Calculated properties

The etch step (*Ge)(*Si)SiF2 + HF(g) → (*Si)SiF3 + *GeH (HF breaking the Si-Ge back bond; once the site has reacted with 1 F2) on Si0.5Ge0.5(100) 2×1 with a single F bonded to each dimer atom (initial coordination shell of one Si at the site: 2 F at 1.59 and 1.59 Å, 1 Si at 2.34 Å, 1 Ge at 2.38 Å, supercell area 1.22 nm²) was studied in transition-state theory on rev-vdW-DF2//r2SCAN+rVV10 (remark: r2SCAN+rVV10 missed its lab check on barriers; one random arrangement of the alloy), where its log10(rate/s⁻¹) per free site, from the gas at 1 Torr and 25 °C equals -12.8, its log10(rate/s⁻¹) per free site, from the gas at 1 Torr and 250 °C equals -6.4, its log10(rate/s⁻¹) per free site, from the gas at 1 Torr and 600 °C equals -2.8, its log10 of the unimolecular rate constant in s⁻¹ at 25 °C, adsorbed state to transition state equals -9.8, its log10 of the unimolecular rate constant in s⁻¹ at 250 °C, adsorbed state to transition state equals -0.5 and its log10 of the unimolecular rate constant in s⁻¹ at 600 °C, adsorbed state to transition state equals 4.5.

The etch step *Ga + *OH + HCl(g) → *Ga-Cl + H2O(g) (HCl turning OH into H2O) on GaN(0001), with OH on three in four of the top Ga atoms and H2O on the rest (1.05 nm² cell) was studied in transition-state theory on r2SCAN+rVV10 (remark: not checked against measurements; a higher saddle may lie on the way; other bonds change too; the polar slab has an unscreened field; the products lie above the transition state; the saddle covers only a later part of the step; the saddle may be that of another motion; the surface is metastable, as it has a lower form), where its log10(rate/s⁻¹) per free site, from the gas at 1 Torr and 600 °C equals 3.7, its common logarithm of k in s⁻¹ from the starting state of the path, 25 °C equals 10.8, its common logarithm of k in s⁻¹ from the starting state of the path, 250 °C equals 11.5 and its common logarithm of k in s⁻¹ from the starting state of the path, 600 °C equals 11.8.

The reaction N-H* + SiHCl3 → N-SiCl3* + H2 (first ligand exchange) on β-Si3N4(0001) with 6.0 NH2 and 6.0 NH per nm² (1.50 nm² cell) was studied in transition-state theory on rev-vdW-DF2//r2SCAN+rVV10 (remark: r2SCAN+rVV10 missed its lab check on barriers), where its log10(r/s⁻¹) per free site from the gas at 1 Torr and 100 °C equals -8.2, its log10(r/s⁻¹) per free site from the gas at 1 Torr and 200 °C equals -6.4, its log10(r/s⁻¹) per free site from the gas at 1 Torr and 300 °C equals -5.3, its log10(r/s⁻¹) per free site from the gas at 1 Torr and 400 °C equals -4.4, its common logarithm of the rate coefficient in s⁻¹ for reaction from the adsorbed state at T = 100 °C equals -3.1 and its common logarithm of the rate coefficient in s⁻¹ for reaction from the adsorbed state at T = 200 °C equals 0.1.

The etch step H2O2(g) → H2O (near the surface, with no covalent bond to it) + O (on its neighbour Si and the site's own Si), with the surface's Si-Si (the named bond) parted (the first reaction of H2O2 near the Si-Si back bond of (*Si)3SiH) on Si(111) with one H bonded to every outermost Si atom (cell area 1.15 nm²) was studied in transition-state theory on rev-vdW-DF2//r2SCAN+rVV10 (remark: r2SCAN+rVV10 missed its lab check on barriers; a structure isn't fully relaxed; another bond may react more easily), where its log10(rate/s⁻¹) per free site, from the gas at 1 Torr and 25 °C equals -8.5, its log10(rate/s⁻¹) per free site, from the gas at 1 Torr and 250 °C equals -3.8, its log10(rate/s⁻¹) per free site, from the gas at 1 Torr and 600 °C equals -1.1, its log10 of the unimolecular rate constant in s⁻¹ at 25 °C, adsorbed state to transition state equals -0.9 and its log10 of the unimolecular rate constant in s⁻¹ at 250 °C, adsorbed state to transition state equals 4.6.

Within transition-state theory on RPBE//r2SCAN+rVV10, the etch step (*O)2SiF2 + CF4(g) → (*O)SiF3 + *OCF3 (CF4 breaking the Si-O back bond; once the site has reacted with 1 HF) on amorphous SiO2 slab terminated with OH at an areal density of 4.1 nm⁻² (site: Si, initial bonds: F 1.57 Å, F 1.58 Å, O 1.60 Å, O 1.61 Å, bond broken: 1.61 Å, cell area: 1.45 nm²) (remark: r2SCAN+rVV10 missed its lab check on barriers; one patch of a glass that a learned potential made; one site of one small amorphous model; the surface is metastable, as it has a lower form) is found to have a log10(r/s⁻¹) for barrier crossing per vacant site from the gas at 1 Torr and 25 °C of -57.7, a log10(r/s⁻¹) for barrier crossing per vacant site from the gas at 1 Torr and 250 °C of -32.2 and a log10(r/s⁻¹) for barrier crossing per vacant site from the gas at 1 Torr and 600 °C of -18.4.

Within transition-state theory on HSE06-D3(BJ)//r2SCAN+rVV10, the reaction SiH3Cl(g) → SiH2Cl* + H* (dissociative adsorption) at neighbouring atoms of two dimers in one row (bare Ge and bare Ge) on 2×1 reconstruction of the clean Ge(001) surface (surface supercell of 2.56 nm²) (remark: r2SCAN+rVV10 missed its lab check on barriers) is found to have a log10(rate/s⁻¹) per free site from the gas at 1 Torr, 300 °C of 0.6, a log10(rate/s⁻¹) per free site from the gas at 1 Torr, 400 °C of 0.8, a log10(rate/s⁻¹) per free site from the gas at 1 Torr, 500 °C of 0.9, a log10 of the rate coefficient in s⁻¹ for crossing the barrier out of the adsorbed state at 300 °C of 6.6, a log10 of the rate coefficient in s⁻¹ for crossing the barrier out of the adsorbed state at 400 °C of 7.3 and a log10 of the rate coefficient in s⁻¹ for crossing the barrier out of the adsorbed state at 500 °C of 7.9.

Within transition-state theory on HSE06-D3(BJ)//r2SCAN+rVV10, the ligand transfer F* + SiCl4 → Cl* + SiFCl3, which hands Cl to a top La atom (originally bonded to 9 F; already with 1 Cl in place of as many F) on LaF3(0001) (cell area 1.33 nm²) (remark: r2SCAN+rVV10 missed its lab check on barriers; other bonds change too; the barrier may be largely the molecule's release from another site) is found to have a log10(rate/s⁻¹) per free site, from the gas at 1 Torr and 150 °C of 4.3, a log10(rate/s⁻¹) per free site, from the gas at 1 Torr and 250 °C of 3.7, a log10(rate/s⁻¹) per free site, from the gas at 1 Torr and 350 °C of 3.3, a log10 of the unimolecular rate constant in s⁻¹ at 150 °C, adsorbed state to transition state of 7.2, a log10 of the unimolecular rate constant in s⁻¹ at 250 °C, adsorbed state to transition state of 8.2 and a log10 of the unimolecular rate constant in s⁻¹ at 350 °C, adsorbed state to transition state of 8.8.

The etch step HF(g) → F (on 1 Ga) + H (on 1 As) (HF splitting its H-F bond, starting over Ga and As) on bare (110)-oriented GaAs substrate (in-plane cell area of 1.35 nm²) was studied in transition-state theory on RPBE//r2SCAN+rVV10 (remark: not checked against measurements), where its log10(r/s⁻¹) for barrier crossing per vacant site from the gas at 1 Torr and 250 °C equals 2.2, its log10(r/s⁻¹) for barrier crossing per vacant site from the gas at 1 Torr and 600 °C equals 2.5, its common logarithm of the rate coefficient in s⁻¹ for crossing the barrier from the adsorbed state at 25 °C equals 8.3 and its common logarithm of the rate coefficient in s⁻¹ for crossing the barrier from the adsorbed state at 250 °C equals 10.0.

The ligand transfer F* + SiCl4 → Cl* + SiFCl3, which hands Cl to a top Al atom (originally bonded to 4 F and 2 O) on amorphous AlOF (1.39 nm² cell) was studied in transition-state theory on RPBE//r2SCAN+rVV10 (remark: r2SCAN+rVV10 missed its lab check on barriers; a lower path may exist; one site of one small amorphous model; the starting site has a lower form), where its log10(rate/s⁻¹) per free site, from the gas at 1 Torr and 150 °C equals -22.3, its log10(rate/s⁻¹) per free site, from the gas at 1 Torr and 250 °C equals -17.9 and its log10(rate/s⁻¹) per free site, from the gas at 1 Torr and 350 °C equals -14.9.

Within transition-state theory on RPBE//r2SCAN+rVV10, the reaction HfCl4 → HfCl3* + Cl* (dissociative adsorption) on bare InAs(110) (1.57 nm² cell) (remark: r2SCAN+rVV10 missed its lab check on barriers) is found to have a log10(rate/s⁻¹) per free site from the gas at 1 Torr, 300 °C of -3.9 and a log10(rate/s⁻¹) per free site from the gas at 1 Torr, 400 °C of -3.1.

The reaction Si2H6(g) → SiH3* + SiH3* (dissociative adsorption; SiH3 goes to the C atom and SiH3 to the Si atom) at an atom of a step's edge and a top atom bonded to it (bare Si and bare C) on otherwise hydrogen-terminated 4H-SiC(000-1) surface with steps one bilayer high (surface supercell of 2.62 nm²) was studied in transition-state theory on HSE06-D3(BJ)//r2SCAN+rVV10 (remark: r2SCAN+rVV10 missed its lab check on barriers), where its log10(rate/s⁻¹) per free site from the gas at 1 Torr, 1100 °C equals 4.0, its log10(rate/s⁻¹) per free site from the gas at 1 Torr, 1350 °C equals 3.6 and its log10(rate/s⁻¹) per free site from the gas at 1 Torr, 1600 °C equals 3.4.

Within transition-state theory on r2SCAN+rVV10, the reaction O-ZnEt* + H2O → O-Zn(OH)* + C2H6 (co-reactant's ligand exchange; following O-H* + ZnEt2 → O-ZnEt* + C2H6; the grafted Zn is bonded to two O of the surface) on amorphous InGaZnO4 with 6.9 OH per nm² (1.16 nm² cell) (remark: this method missed its lab check on barriers; one patch of a glass that a learned potential made; the barrier may be largely the molecule's release from another site) is found to have a log10(rate/s⁻¹) per free site from the gas at 1 Torr, 200 °C of -1.5, a log10(rate/s⁻¹) per free site from the gas at 1 Torr, 300 °C of -1.2, a log10(rate/s⁻¹) per free site from the gas at 1 Torr, 400 °C of -1.0, a log10 of the rate coefficient in s⁻¹ for crossing the barrier out of the adsorbed state at 100 °C of -3.4, a log10 of the rate coefficient in s⁻¹ for crossing the barrier out of the adsorbed state at 200 °C of -0.2 and a log10 of the rate coefficient in s⁻¹ for crossing the barrier out of the adsorbed state at 300 °C of 1.9.

The etch step CF4(g) → CF3 (on 1 O) + F (on 1 Hf) (CF4 breaking its C-F bond) on adsorbate-free amorphous HfO2 (cell area 1.19 nm²) was studied in transition-state theory on HSE06-D3(BJ)//r2SCAN+rVV10 (remark: not checked against measurements; one patch of a glass that a learned potential made), where its log10(rate/s⁻¹) per free site, from the gas at 1 Torr and 25 °C equals -25.4, its log10(rate/s⁻¹) per free site, from the gas at 1 Torr and 250 °C equals -13.6, its log10(rate/s⁻¹) per free site, from the gas at 1 Torr and 600 °C equals -7.1, its log10 of the unimolecular rate constant in s⁻¹ at 25 °C, adsorbed state to transition state equals -20.0, its log10 of the unimolecular rate constant in s⁻¹ at 250 °C, adsorbed state to transition state equals -6.2 and its log10 of the unimolecular rate constant in s⁻¹ at 600 °C, adsorbed state to transition state equals 1.2.

The reaction O-H* + ZnCl2 → O-ZnCl* + HCl (first ligand exchange) on hydroxylated β-Ga2O3(010) surface (5.8 terminal OH nm⁻², 5.8 bridging OH nm⁻²) (surface supercell of 1.37 nm²) was studied in transition-state theory on rev-vdW-DF2//r2SCAN+rVV10 (remark: r2SCAN+rVV10 missed its lab check on barriers; a higher saddle may lie on the way; a lower path may exist; the saddle covers only a later part of the step), where its log10(rate/s⁻¹) per free site from the gas at 1 Torr, 400 °C equals 4.2, its log10 kIS→TS (k in s⁻¹, IS = start of the path) at 100 °C equals 0.4, its log10 kIS→TS (k in s⁻¹, IS = start of the path) at 200 °C equals 3.1, its log10 kIS→TS (k in s⁻¹, IS = start of the path) at 300 °C equals 4.9 and its log10 kIS→TS (k in s⁻¹, IS = start of the path) at 400 °C equals 6.1.

Within transition-state theory on rev-vdW-DF2//r2SCAN+rVV10, the reaction O-H* + TiCl4 → O-TiCl3* + HCl (first ligand exchange) on hydroxylated anatase TiO2(001), with 4.7 terminal OH per nm² (1.28 nm² cell) (remark: r2SCAN+rVV10 missed its lab check on barriers; other bonds change too; the products lie above the transition state) is found to have a log10(rate/s⁻¹) per free site from the gas at 1 Torr, 400 °C of 4.2.

Within transition-state theory on rev-vdW-DF2//r2SCAN+rVV10, the ligand transfer F* + SOCl2 → Cl* + SOFCl, which hands Cl to a top Hf atom (originally bonded to 6 F) on HfF4(100) (1.52 nm² cell) (remark: r2SCAN+rVV10 missed its lab check on barriers; a higher saddle may lie on the way; a lower path may exist; the products lie above the transition state) is found to have a log10(rate/s⁻¹) per free site, from the gas at 1 Torr and 150 °C of -2.9, a log10(rate/s⁻¹) per free site, from the gas at 1 Torr and 250 °C of -2.2, a log10(rate/s⁻¹) per free site, from the gas at 1 Torr and 350 °C of -1.8, a log10 of the unimolecular rate constant in s⁻¹ at 150 °C, adsorbed state to transition state of 0.6, a log10 of the unimolecular rate constant in s⁻¹ at 250 °C, adsorbed state to transition state of 3.0 and a log10 of the unimolecular rate constant in s⁻¹ at 350 °C, adsorbed state to transition state of 4.6.

Within transition-state theory on r2SCAN+rVV10, the reaction W(CO)6 → W(CO)5* + CO* (dissociative adsorption) on bare Cu(111) (0.88 nm² cell) (remark: this method missed its lab check on barriers; a barrierless path may exist) is found to have a log10(rate/s⁻¹) per free site from the gas at 1 Torr, 400 °C of 3.9.

Within transition-state theory on rev-vdW-DF2//r2SCAN+rVV10, the etch step HF(g) → F (on 3 Re) + H (on 3 Re) (HF breaking its H-F bond) on Re(0001) at zero adsorbate coverage (cell area 1.05 nm²) (remark: not checked against measurements) is found to have a log10(rate/s⁻¹) per free site, from the gas at 1 Torr and 25 °C of 4.5, a log10(rate/s⁻¹) per free site, from the gas at 1 Torr and 250 °C of 3.9, a log10(rate/s⁻¹) per free site, from the gas at 1 Torr and 600 °C of 3.7, a log10 of the unimolecular rate constant in s⁻¹ at 25 °C, adsorbed state to transition state of 10.1 and a log10 of the unimolecular rate constant in s⁻¹ at 250 °C, adsorbed state to transition state of 10.9.